RbSb$_2$O$_4$(PO$_4$) (No. 15) by r²SCAN → formation energy -1.93 eV/atom